DFT results

orthorhombic Li2TlCa4InO8 [Cmmm]
functional: r²SCAN+rVV10
magnetic moment: 0.00 μB per atom

trigonal PbCdTeO6 [P312]
functional: r²SCAN+rVV10
shear modulus: 44 GPa
Young's modulus: 118 GPa

monoclinic Cs4Ag2TaSbTe8 [C2]
functional: r²SCAN+rVV10
density: 5.35 g/cm³
energy above competing phases: 32 meV/atom
cohesive energy: 3.20 eV/atom

orthorhombic NaBiSiO5 [Pnma]
functional: DFT (r2SCAN)
volume: 13.1 Å³ per atom

Si7C7H [P-3m1]
functional: hybrid DFT (HSE06)
calculated band gap: 2.69 eV

tetragonal CaTbTl2 [P4/mmm], (1 0 0) slab
functional: RPBE
remark: on the TbTl side of (100), next to Tb and Tl
barrier to splitting gaseous N2 in RPBE: 0.32 eV

orthorhombic Ag3AsS4 (silver thioarsenate) [Pmn2_1]
functional: DFT (r2SCAN)
magnetic moment: 0.00 μB per atom

rhombohedral Li2Mg2Hf3N6 [R-3m], start: r²SCAN
functional: GW (G0W0@r²SCAN)
calculated band gap: 2.65 eV

LuGa3 [P63/mmc]
functional: DFT (r2SCAN)
shear modulus: 43 GPa
Young's modulus: 109 GPa

cubic ordered K0.125Na0.875 [Fm-3m], (3 1 1) slab
functional: DFT (r2SCAN)
surface energy: 0.20 J/m²

cubic BaMg4Te5 [P2_13]
functional: hybrid DFT (HSE06)
calculated band gap: 3.06 eV

rhombohedral RbY2ThSb2Te2 [R-3m]
functional: r²SCAN+rVV10
formation energy: -1.44 eV per atom

monoclinic ordered PtSb0.5As1.5 [P2_1], (0 0 1) slab
functional: r²SCAN+rVV10
ionization energy: 5.29 eV

triclinic K2Sn3O7 [P-1]
functional: r²SCAN+rVV10
bulk modulus: 72 GPa

orthorhombic MgSnS2 [Pnma]
functional: evGW0 from r²SCAN
least direct gap by evGW0: 3.23 eV

anti-K2NiF4-type Ca4As2O
functional: DFT (r2SCAN)
volume: 22.6 Å³ per atom

P3N3F6 [Pnma]
functional: DD-r²SCANH
excess of the least direct gap over the band gap by DD-r2SCANH: 0.00 eV

K12(AsO5)(AsO4)3 [P1]
functional: hybrid DFT (HSE06)
calculated least direct gap: 5.00 eV
calculated band gap with spin-orbit coupling: 5.00 eV

tetragonal CuAlSn2As4 [I-42m]
functional: DFT (r2SCAN)
volume: 24.8 Å³ per atom

tetragonal Li2TlZn4AlS8 [P-42m]
functional: hybrid DFT (HSE06)
calculated band gap with spin-orbit coupling: 2.86 eV

tetragonal Co2GeO6 [P4_2/mnm]
functional: DFT (r2SCAN)
energy above competing phases: 48 meV/atom
states at Fermi level: 0.18 per eV per atom

hexagonal antiperovskite Ba3SbN
functional: r²SCAN+rVV10
formation energy: -1.13 eV per atom

tetragonal VRe4B3 [I4/mcm], (1 0 2) slab
functional: DFT-PBEsol
surface energy: 3.15 J/m²

cubic Sc3Al5O12 [Ia-3d]
functional: DFT (r2SCAN)
magnetic moment: 0.00 μB per atom